Q: What does PET-MAD-S 1.6 (machine-learned potential) give for the (110) surface of PtPdZn2 (space group Pmmm) (6.6 Å film)?
A: The E_surf is 1.38 J/m².

Q: What does rVV10 give for the (001) surface plane of orthorhombic NiSi (nickel monosilicide) (space group Pmmn) (film thickness 9.4 Å)?
A: The WF is 4.64 eV.
As measured, NiSi (Pnma) has a work function of 4.82 eV.

Task: estimate the LDA result for a (110)-oriented rock-salt zinc(II) oxide surface (film thickness 13.8 Å) (remark: doubtful: it includes the strain energy of another functional's geometry).
Answer: E_surf 1.84 J/m²

Q: What does HSE06 give for a sheet of BiSbSeTe2 (space group R3m) (2 layers)?
A: The theoretical minimum direct band gap is 0.751 eV.

Q: What does PBEsol give for triclinic Li-Al compound Li9Al4 (space group P-1)?
A: The electronic density of states near the Fermi level (within about 0.4 eV) is 0.264 states/eV per atom.

Task: estimate the MACE-MPA-0 (machine-learned potential) result for a (100)-oriented orthorhombic zirconium nickel silicide ZrNiSi2 surface (space group Pmn2_1) (film thickness 9.6 Å).
Answer: E_surf 1.57 J/m²

Q: What does PBEsol give for cubic copper silver iodide CuAg3I4 (space group P-43m) (remark: doubtful)?
A: The static ε_r is 7.5.

Q: What does PBE0@PBE give for a (001)-oriented monoclinic GeSiO4 surface (space group P2_1) (film thickness 7.1 Å)?
A: The theoretical minimum direct band gap is 5.375 eV.

Task: estimate the LDA result for a two-dimensional crystal of rhombohedral InSbSe3 (space group R3m) (1-layer slab).
Answer: conduction-band effective mass 0.14 m₀

Q: What does r²SCAN give for the (11-20) surface of Ge4Si3C (space group P3m1) (3.7 Å film)?
A: The E_vac − E_VBM is 5.02 eV.

Q: What does PBEsol give for Ta (space group Im-3m)?
A: The a is 3.281 angstrom, the D_calc is 17.01 g/cm³, the mean nearest-neighbour distance is 2.842 angstrom and the average distance from Ta to its 8 nearest neighbors is 2.842 angstrom.
When it is measured, a = 3.3 Å (bcc, bulk) and the density is 16.4 g/cm³ (298 K).

Q: What does LDA give for a two-dimensional crystal of monoclinic iron nickel selenide Fe2NiSe3 (space group P2_1/m) (1-layer slab) (remark: doubtful: it includes the strain energy of another functional's geometry)?
A: The E_form is -0.10 eV/atom.

Task: estimate the r2SCAN+D4 result for a sheet of In6Se3Te2S (space group Cm) (1 layer) (remark: doubtful).
Answer: E_vac − E_VBM 5.93 eV

Task: estimate the SCAN result for a neutral Zr vacancy in ZrNCl (space group R-3m) (24-atom cell).
Answer: total magnetic moment per cell 4 μB and largest on-site spin moment 0.560 μB

Task: estimate the PBEsol result for antimony at the germanium position (next to 4 Si) in orthorhombic SnSi3Ge4 (space group Amm2) (substituted fraction x = 1/16).
Answer: a 4.052 angstrom, b lattice parameter 8.122 angstrom, cell length c 11.42 angstrom, average nearest-neighbor distance at the 4-coordinate dopant site 2.652 angstrom and relative change in volume per atom 1.877 %

Task: estimate the B3LYP result for a neutral cesium vacancy in vacancy-ordered double perovskite caesium hafnium iodide (supercell of 36 atoms).
Answer: largest on-site spin moment 0.032 μB

Task: estimate the LDA result for a (110)-oriented tetragonal Co-Ni-Al compound CoNiAl2 surface (space group P4/mmm) (film thickness 10.2 Å).
Answer: electronic density of states near the Fermi level (within about 0.2 eV) 0.612 states/eV per atom and largest on-site spin moment 0.002 μB

Task: estimate the PBEsol result for the (100) surface of SnSiO4 (space group P-421m) (8.9 Å film).
Answer: E_surf 1.08 J/m²

Q: What does PBE give for the (101) surface plane of tetragonal SrFe2As2 (Sr-122) (space group I4/mmm) (film thickness 3.8 Å) (remark: doubtful)?
A: The E_surf is 0.95 J/m².

Task: estimate the PBEsol result for a (001)-oriented monoclinic cobalt nickel boride CoNiB2 surface (space group P2_1/m) (film thickness 5.3 Å).
Answer: WF 4.69 eV

Q: What does PBEsol give for a neutral ruthenium vacancy in tetragonal Ru-Rh-Al compound RuRhAl2 (space group P4/mmm) (supercell of 32 atoms) (remark: doubtful)?
A: The electronic density of states near the Fermi level (within about 0.4 eV) is 0.363 states/eV per atom.

Q: What does PBE give for a two-dimensional crystal of monoclinic tungsten molybdenum sulfide W2MoS6 (space group Cm) (1-layer slab)?
A: The EA is 3.95 eV.

Q: What does LDA give for TiMo (space group Cmmm)?
A: The a is 3.104 angstrom, the b lattice parameter is 4.602 angstrom and the cell length c is 4.203 angstrom.

Task: estimate the PBEsol result for rhombohedral yttrium indium aluminum oxide YIn2AlO6 (space group R3) (remark: doubtful).
Answer: harmonic mean of the directional hole effective masses 1.978 m₀

Task: estimate the r²SCAN result for a (110) slab of K-Hg compound KHg2 (thickness of about 11 Å, with substitution of the outermost Hg by Zn) (remark: doubtful).
Answer: electronic density of states near the Fermi level (within about 0.2 eV) 0.454 states/eV per atom

Q: What does PBEsol give for a neutral Al vacancy in Ga2AlN3 (space group I-4m2) (30-atom cell, from the pure elements)?
A: The defect formation energy is 9.32 eV.

Q: What does PBE give for the (110) surface of SnGe (space group F-43m) (6.6 Å film, hydrogen-capped)?
A: The γ (relative to bulk and molecular H2) is 0.416 J/m².

Task: estimate the PET-OMAD-S (machine-learned potential) result for monoclinic barium lead germanide BaPbGe2 (space group C2/m).
Answer: E_form -0.30 eV/atom

Task: estimate the PBE+D3(BJ) result for monoclinic InSe (space group C2/m).
Answer: a 11.87 angstrom, b lattice parameter 4.136 angstrom, cell length c 4.496 angstrom, D_calc 6.235 g/cm³, mean nearest-neighbour distance 2.686 angstrom and lattice angle β of the conventional cell 110.8 degrees
In experiments on InSe (phase not stated), the density is 5.55 g/cm³.

Q: What does PBE give for a (11-20)-oriented rhombohedral yttrium scandium gallium nitride Y2ScGaN4 surface (space group R3m) (film thickness 4.9 Å)?
A: The EA is 2.41 eV.

Task: estimate the PBE result for orthorhombic gallium aluminum phosphide Ga3AlP4 (space group Pmm2).
Answer: a 3.894 angstrom, b lattice parameter 7.787 angstrom, cell length c 5.503 angstrom, D_calc 3.583 g/cm³, mean nearest-neighbour distance 2.382 angstrom and average distance from Ga to its 4 nearest neighbors 2.385 angstrom

Q: What does PET-MAD-S 1.6 (machine-learned potential) give for a neutral Te-on-Se antisite (3-fold site) in SnGe3Se2Te2 (space group Pm) (32-atom cell, from the pure elements)?
A: The defect formation energy is 0.40 eV.